{"compound": "SiO2 on the polar faces of 4H-SiC", "system": "added F atom (bonded to 1 Si at 1.60 Å; 1.1 Å into the amorphous SiO2 from the interface at the Si face (0001) of 4H-SiC) at an O vacancy with added F (charge 0; spin moment 1 μB; 1.0 Å into the amorphous SiO2 from the interface at the Si face (0001) of 4H-SiC) in a stack", "method": "HSE06 ΔSCF", "remark": "atoms' shifts narrowly missed their lab check; one small model of the interface; the mean of any spin-split line", "F 1s XPS peak position in binding energy (4H-SiC VBM at zero, calibrated to one measured peak) [eV]": 685.40}
{"compound": "antiparallel bilayer of Bi2Se3 in AbCaB CbAcB stacking", "system": "stacking order: bottom → top, anions: uppercase", "method": "optB86b-vdW", "remark": "not checked against measurements", "ΔV (top vacuum − bottom vacuum) [mV]": 24.2, "wavenumber of the rigid-layer shear mode [cm^-1]": 12.1, "rigid-layer LBM frequency [cm^-1]": 19.8, "ΔV (electrostatic potential averaged over atomic sites, top layer − bottom layer) [mV]": 18.8}